First-principles data

tetragonal ThNI (P4/nmm, no. 129) / r2SCAN / electronic part of the relative permittivity at the r²SCAN level: 5.75
CsLuZnSe3 (Cmcm) / r2SCAN / electronic part of the relative permittivity at the r²SCAN level: 4.93
monoclinic KNaCdO<sub>2</sub> (C2/c, no. 15) / r2SCAN / electronic part of the relative permittivity at the r²SCAN level: 3.39
Au2SO4 (C222) / r2SCAN / electronic part of the relative permittivity at the r²SCAN level: 5.27